crystal; symmetry; case; method; remark; result; observed
rhombohedral In7Ag2LaCa2; R-3m; -; DFT-HSE06; doubtful: it includes the strain energy of another functional's geometry; heat of formation -0.38 eV atom⁻¹; -
hexagonal InBaP; P63/mmc; -; optPBE-vdW; -; heat of formation -0.57 eV atom⁻¹; -
IrAgCu2Ga4; P3m1; on the lattice of IrAgCu2Al4; DFT (LDA); -; average DOS within approximately ±0.2 eV of the Fermi level 0.223 states/eV per atom; -
tetragonal AlPt12Mo3; P4/mmm; at the lattice parameters of Cr3Pt12Al; HISS; -; magnetic moment 0.36 μ_B/atom; -
orthorhombic InScSi2O7; Imma; under biaxial strain of -3% in the (001) plane, other dimensions fixed; DFT-HSE06; -; calculated band gap 4.95 eV; -
monoclinic Sc2Pb2O5; C2/m; -; DFT-r2SCAN; doubtful; direction-averaged hole mass mh (harmonic mean) 1.432 mₑ; -
tetragonal K4Cd4As2BiSb; I4mm; -; DFT-HSE06; -; calculated lowest direct bandgap 0.553 eV; -
tetragonal AgYSe2; P-421m; -; SevenNet-0 (machine-learned potential); -; volume 25.2 Å³/atom; -
orthorhombic AlAuO2; Pna21; -; DFT-HSE06; -; calculated band gap 3.04 eV; -
rhombohedral WTl3O3F3; R3; at 4 GPa; DFT-HSE06; -; effective mass of electrons 0.61 mₑ; -
trigonal ordered Cd0.5Zn0.5Se; P3m1; -; DFT-r2SCAN; -; volume 25.8 Å³/atom; -
hexagonal MoTiSeTe3; P-6m2; -; DFT (LDA); -; average DOS within approximately ±0.4 eV of the Fermi level 0.499 states/eV per atom; -
orthorhombic PdSc; Cmmm; -; DFT-HSE06; -; calculated band gap 0.00 eV; PdSc (CsCl type, Pm-3m): band gap 0 eV (a metal, no gap)
hexagonal MoZrS2Te2; P-6m2; -; DFT (LDA); -; volume 22.3 Å³/atom; -
rhombohedral Al5Cu2; R-3m; (0001) biaxial strain, ε = +0.8%; DFT-r2SCAN; -; calculated band gap 0.00 eV; -
Ba2FeCu3Ga10; Cm; -; DFT-HSE06; -; calculated band gap 0.00 eV; -
trigonal K2CaSe2; P-3m1; under biaxial strain of +1.6% in the (10-10) plane, other dimensions fixed; PBEsol+D3(BJ); -; calculated lowest direct bandgap 1.984 eV; -
monoclinic Al4Mg4Cr3; Cm; at the lattice parameters of Cr3Al4In4; DFT-r2SCAN; -; magnetic moment 1.00 μ_B/atom; -
tetragonal NiCaO; P42/mmc; at the lattice parameters of CaNiN; DFT (LDA); -; "arithmetic mean of the Voigt and Reuss shear moduli 53.61 GPa; polycrystalline Young's modulus (Hill) 139.2 GPa; elastic constant C11 351.8 GPa; elastic constant C12 68.07 GPa; elastic constant C33 130.1 GPa; elastic constant C44 36.16 GPa"; -
trigonal ZnGeF6; P-31c; -; SCAN; -; effective mass of electrons 0.51 mₑ; -
rhombohedral SnCdK2I6; R3; (0001) biaxial strain, ε = +2%; r2SCANh; -; calculated lowest direct bandgap 2.433 eV; -
tetragonal Cr5Nb3C4; P4mm; FM; optPBE-vdW; doubtful: it includes the strain energy of another functional's geometry; heat of formation -0.28 eV atom⁻¹; -
orthorhombic Cu2CdCo6Si3; Cmmm; -; DFT-r2SCAN; doubtful: a missing or small moment may come from starting with too little spin, or none; heat of formation -0.09 eV atom⁻¹; -
tetragonal NiPd4Fe4; I4/mmm; -; DFT-r2SCAN; -; "average DOS within approximately ±0.2 eV of the Fermi level 0.871 states/eV per atom; spin polarisation of the electronic states near the Fermi level -71.38 %; largest on-site spin moment 3.119 μ_B"; -
trigonal Mo2TiS8; P-3m1; at 1 GPa; HSE06+D3(BJ); -; volume 21.3 Å³/atom; -
Mg3La3Pt2Ni; P-62m; -; SCAN; doubtful: it includes the strain energy of another functional's geometry; heat of formation -0.81 eV atom⁻¹; -
BaCaZnSe3; P1; P1 order with 61% unlike pairs; DFT-r2SCAN; -; volume 28.6 Å³/atom; -
tetragonal Al2AgTe4; P-42m; -; DFT-PBEsol; -; "elastic constant C33 46.54 GPa; elastic constant C44 15.44 GPa; ν_VRH 0.340; longitudinal wave speed cL in a polycrystal 3.055 km/s; transverse wave speed cT in a polycrystalline solid 1.505 km/s; Debye temperature (elastic) 161.0 K"; -
AgGa2PSe2; I-4m2; +1% biaxial strain in the (001) plane; DFT-HSE06; -; ε⊥ (normal to the (001) plane) -1.036 %; -
tetragonal PtNi3Y4; P4/mmm; -; DFT-r2SCAN; -; average DOS within approximately ±0.2 eV of the Fermi level 0.619 states/eV per atom; -
Ti3InO; Cmcm; at 6 GPa; DFT-r2SCAN; -; "distance from oxygen to the furthest atom in its first coordination sphere 2.187 Å; (V − V0)/V0 -3.862 %"; -
monoclinic Mo6CoTa2; C2/m; -; DFT-HSE06; -; "average DOS within approximately ±0.2 eV of the Fermi level 0.523 states/eV per atom; spin polarisation of the electronic states near the Fermi level 12.85 %; largest on-site spin moment 2.115 μ_B"; -